{"compound": "YAl₂C₂", "space_group": "P-3m1, no. 164", "method": "DFT (r2SCAN)", "magnetic moment [μB per atom]": 0.00}
{"compound": "TlCuF6", "space_group": "R-3", "method": "r2SCAN+U", "magnetic moment [μB per atom]": 0.00}
{"compound": "SrBiCoTiO₆", "space_group": "P4mm, no. 99", "method": "DFT (r2SCAN)", "magnetic moment [μB per atom]": 0.00}
{"compound": "PtGa₂O₅", "space_group": "C2/m, no. 12", "method": "DFT (r2SCAN)", "magnetic moment [μB per atom]": 0.00}
{"compound": "Lu₅CN₄", "space_group": "I4/mmm, no. 139", "method": "DFT (r2SCAN)", "magnetic moment [μB per atom]": 0.00}
{"compound": "Ti₂Fe₂Ir₂ZnSi", "space_group": "R-3m, no. 166", "method": "DFT (r2SCAN)", "magnetic moment [μB per atom]": 0.00}
{"compound": "AlSbO₄", "space_group": "P2/c, no. 13", "method": "hybrid DFT (HSE06)", "magnetic moment [μB per atom]": 0.00}
{"compound": "As₂Te₂Se", "space_group": "R-3m, no. 166", "method": "r2SCAN+rVV10", "magnetic moment [μB per atom]": 0.00}
{"compound": "Li₂BeSi₄C₈", "space_group": "Imm2, no. 44", "method": "DFT (r2SCAN)", "magnetic moment [μB per atom]": 0.00}
{"compound": "TlLa₂I₂", "space_group": "P-3m1, no. 164", "method": "r2SCAN+rVV10", "magnetic moment [μB per atom]": 0.00}
{"compound": "Hf₄CN₃", "space_group": "P6₃mc, no. 186", "method": "DFT (r2SCAN)", "magnetic moment [μB per atom]": 0.00}
{"compound": "PbBi", "space_group": "P4/nmm", "method": "optB86b-vdW", "magnetic moment [μB per atom]": 0.00}